Simulation summary

formula & space group & theory & remark & result \\
\hline
AgGa3P2Se2 & P-4m2 & r2SCAN meta-GGA & - & cell volume per atom 22.5 Å³ per atom \\
CaSnTe$_{2}$ & P4/mmm & HISS & - & cell volume per atom 32.4 Å³ per atom \\
Mg$_{4}$HgO$_{5}$ & C2/m & GGA-PBEsol & - & bulk elastic modulus 149 GPa \\
In$_{4}$B$_{2}$As$_{3}$Sb$_{3}$ & P3m1 & r2SCAN meta-GGA & doubtful: differences from other cells or methods may come from unequal k-meshes, smearings or other settings; without LO-TO splitting & ω$_{max}$(Γ) 599 cm-1 \\